Simulation summary

1. Sc6ZrIn5 [Immm, no. 71]: r2SCAN meta-GGA volume 22.7 Å³ per atom
2. Na3PdCr2Se6 [C2/m, no. 12]: r2SCAN meta-GGA m_h* along b 1.2 m_0, hole eff. mass (5° from bc-plane normal) 1.3 m_0, hole effective mass at 5° from the c axis 2.1 m_0
3. BaDyFe4O7 [P1, no. 1]: r2SCAN+U stiffness matrix element C24 5.5 GPa, stiffness matrix element C25 -2.2 GPa, stiffness matrix element C26 0.6 GPa, stiffness matrix element C34 10.1 GPa, stiffness matrix element C35 -3.7 GPa, stiffness matrix element C36 -3.5 GPa
4. IrBi4Br2 [C2/m, no. 12]: r2SCAN+rVV10 mean Bader effective charge Q_B of Ir -1.01 e, mean Bader effective charge Q_B of Bi 0.56 e, mean Bader effective charge Q_B of Br -0.61 e
5. Rb3CrF7 [P4/mbm, no. 127]: r2SCAN+U incompressibility 30 GPa
6. C6H24F6N2O2Sn [C2/m, no. 12]: r2SCAN + SOC SOC-induced valence-band spin splitting 0.00 meV, VB spin-splitting coefficient α 0.00 eV Å, conduction band spin-splitting energy 0.00 meV, k-linear conduction-band spin-splitting coefficient 0.00 eV Å
7. MnFe5Pt6 [Cmmm, no. 65]: r2SCAN meta-GGA plasma energy ħω_p 3.82 eV, rms Fermi velocity ⟨v_F²⟩^(1/2) 4.01 ×10⁵ m/s, resistivity–mean free path product (ρλ) 14.8 ×10⁻¹⁶ Ω m², lowest Drude plasma frequency 3.71 eV, ħω_p (max) 4.03 eV, ρλ product along the best axis 14.2 ×10⁻¹⁶ Ω m²
8. GdPdSb2 [P4/nmm]: r2SCAN meta-GGA (remark: metallic, and in good metals electrons carry most of the heat) B/G 2.33, longitudinal speed of sound 3.58 km s⁻¹, shear sound velocity 1.87 km s⁻¹, average sound speed v_avg 2.09 km s⁻¹, Debye temperature θ_D 216 K, κ_L,min 0.49 W m-1 K-1
9. RbSrPS4 [P21/m, no. 11]: r2SCAN+rVV10 valence-band separation E_v1 − E_v2 0.12 eV
10. LiSc2SbO6 [R3, no. 146]: r2SCAN meta-GGA mean Bader basin volume V_Bader of Li 3.4 Å³, mean Bader basin volume V_Bader of Sc 8.6 Å³, mean Bader basin volume V_Bader of Sb 9.0 Å³, mean Bader basin volume V_Bader of O 14.3 Å³
11. PdAg4Au7 [P-1, no. 2]: r2SCAN meta-GGA electronic DOS at the Fermi energy 0.25 per eV per atom
12. Ba2AgIn [P21/m, no. 11]: r2SCAN meta-GGA L* 74, a* (CIELAB colour) 4, b* value 10, CIELAB chroma C* 11
13. SrNi4GeP2 [P4/mmm, no. 123]: r2SCAN meta-GGA occupation n_3p per P atom 4.1, centre of gravity of the occupied P 3p states with respect to the Fermi energy -3.99 eV
14. TbGa3 [P63/mmc, no. 194]: r2SCAN meta-GGA occupation n_5d per Tb atom 2.3, centre of gravity of the occupied Tb 5d states with respect to the Fermi energy -2.54 eV, occupation n_4s per Ga atom 1.1, centre of gravity of the occupied Ga 4s states with respect to the Fermi energy -6.20 eV, occupation n_4p per Ga atom 2.0, centre of gravity of the occupied Ga 4p states with respect to the Fermi energy -3.52 eV
15. La8CoRuPd2 [P2/m, no. 10]: r2SCAN meta-GGA occupation n_4d per Ru atom 7.4, centre of gravity of the occupied Ru 4d states with respect to the Fermi energy -2.33 eV, occupation n_4d per Pd atom 9.2, centre of gravity of the occupied Pd 4d states with respect to the Fermi energy -3.83 eV
16. La(SeH)2Cl [P21/m, no. 11]: r2SCAN meta-GGA mean Bader effective charge Q_B of La 1.98 e, mean Bader effective charge Q_B of H -0.08 e, mean Bader effective charge Q_B of Se -0.54 e, mean Bader effective charge Q_B of Cl -0.76 e